(0001)-oriented AlN with three-quarters of a monolayer of fluorine atoms, referenced to the topmost aluminum layer, Ga atom (bonded to 3 C, and to F of the surface) of intact adsorbed GaMe3, adsorbed at an areal density of 1.00/nm² by r2SCAN+rVV10 (remark: the slab has an unscreened polarization field; at best metastable, as a reacted form is lower; a bond of the surface opens) -> shortest Ga–C bond length 1.92 Å, largest bonded Ga–C distance 2.10 Å, distance from adsorbate Ga to the bonded surface F atom 1.97 Å, height relative to the topmost heavy atom of the surface before adsorption 1.0 Å